Fe$_3$Mg$_2$P in R$\bar{3}$m, No. 166, neutral Vac$_{\mathrm{Fe}}$ defect, supercell size: 24 atoms | HSEsol (remark: not the ground state) | highest spin moment of any atom 2.804 μ_B
Y$_3$CeS$_6$ (0 1 0) surface in P2$_1$/m, No. 11, slab thickness = 3.9 Å | PBEsol | highest spin moment of any atom 0.908 μ_B